r²SCAN+rVV10//rev-vdW-DF2 run on the reaction Ru(C6H6)(chd)* → Ru(C6H6)* + chd* on Ru(10-15) precovered with 11.8 H per nm², 1.69 nm² cell, chd: 1,3-cyclohexadiene (remark: the same calculation in rev-vdW-DF2 missed its lab check on clean surfaces' barriers; DFT didn't follow the whole path) finished: energy of the transition state relative to the gas-phase reactant = -2.73 eV, energy of the transition state less that on the clean surface, both relative to the gas = 1.54 eV
RPBE//rev-vdW-DF2 run on the reaction Al(N(CH3)2)2(Cp)* → Al(N(CH3)2)(Cp)* + N(CH3)2* on Al/Cu-terminated θ-CuAl2(101) finished: energy of the transition state relative to the gas-phase reactant = -0.15 eV
optB88-vdW//rev-vdW-DF2 run on the reaction WF6* → WF5* + F* on Si-terminated tetragonal WSi2(112) precovered with 7.2 H per nm², 1.24 nm² cell (remark: the same calculation in rev-vdW-DF2 missed its lab check on clean surfaces' barriers; the layer rearranges into a higher form than its reference, and a lower one may exist; any barrier to entering the layer is left out; only an estimate, as no saddle converged) finished: energy of the transition state relative to the gas-phase reactant = -0.32 eV
rev-vdW-DF2 run on reaction Si3H8* → SiH3SiH2* + SiH3* on Ru/Si-terminated CsCl-type RuSi(110) precovered with 2.1 tmm per nm², 0.97 nm² cell, tmm: trimethylenemethane (remark: this method missed its lab check on clean surfaces' barriers; the barrier may be far too high, as the path may not begin at the reactant's lowest pose; the layer rearranges into a higher form than its reference, and a lower one may exist) finished: energy of the transition state relative to the gas-phase reactant = -1.57 eV
optB88-vdW//rev-vdW-DF2 run on surface reaction RhF6* → RhF5* + F* over MnP-structured RhSi(011), Si-terminated, axes b < a < c, with a preadsorbed Cl density of 7.6 per nm², slab cell with a surface area of 1.58 nm² (remark: the same calculation in rev-vdW-DF2 missed its lab check on clean surfaces' barriers; the layer rearranges into a higher form than its reference, and a lower one may exist; any barrier to entering the layer is left out) finished: energy of the transition state relative to the gas-phase reactant = -4.44 eV
rev-vdW-DF2 run on the reaction MoCp(CO)2(NO)* → MoCp(CO)(NO)* + CO* on Mo(110) precovered with 4.6 NH per nm², 1.75 nm² cell (remark: this method missed its lab check on clean surfaces' barriers) finished: energy of the transition state relative to the gas-phase reactant = -4.93 eV, energy of the transition state less that on the clean surface, both relative to the gas = 0.65 eV
RPBE//rev-vdW-DF2 run on surface reaction SiCl3N(CH3)2* → N(CH3)2* + SiCl3* on tetragonal MoSi2(110) (Mo/Si termination) (remark: only an estimate, as no saddle converged) finished: energy of the transition state relative to the gas-phase reactant = 0.92 eV
RPBE//rev-vdW-DF2 run on reaction Co(iPr-dad)2* → Co(CH3CH(CH3)NCHCNCH(CH3)CH3)(iPr-dad)* + H* on Co/Si-terminated CoSi(100) precovered with 0.6 iPr-dad per nm², 1.56 nm² cell, iPr-dad: 1,4-diisopropyl-1,4-diazabutadiene (remark: any barrier to entering the layer is left out) finished: energy of the transition state relative to the gas-phase reactant = 1.56 eV
rev-vdW-DF2 run on transfer of one hydrogen atom from CH3OH* to the surface, leaving CH3O*, on Rh(111) initially covered with 1.9 EtCp groups/nm², slab cell with a surface area of 1.57 nm² (remark: this method missed its lab check on clean surfaces' barriers; any barrier to entering the layer is left out) finished: energy of the transition state relative to the gas-phase reactant = 0.15 eV
RPBE//rev-vdW-DF2 run on CH3CH2I* → CH2CH2I* + H* on Ir(111) precovered with 1.9 hfac nm⁻², 1.61 nm² cell, hfac: hexafluoroacetylacetonate (remark: any barrier to entering the layer is left out) finished: energy of the transition state relative to the gas-phase reactant = 1.27 eV
rev-vdW-DF2 run on reaction NiCp2* → Ni(Cp)* + (Cp)* on Ni/Si-terminated NiSi(111) precovered with 2.6 N(CH3)2 per nm², slab cell with a surface area of 1.54 nm² (remark: this method missed its lab check on clean surfaces' barriers; any barrier to entering the layer is left out; only an estimate, as no saddle converged) finished: energy of the transition state relative to the gas-phase reactant = 0.21 eV
r²SCAN+rVV10//rev-vdW-DF2 run on RhF6* → RhF5* + F* on Al/Rh-terminated RhAl(110) with 3.0 preadsorbed CH3CH(CH2)CH3 per nm², slab cell with a surface area of 1.01 nm² (remark: the same calculation in rev-vdW-DF2 missed its lab check on clean surfaces' barriers; further bonds break past the saddle) finished: energy of the transition state relative to the gas-phase reactant = -8.52 eV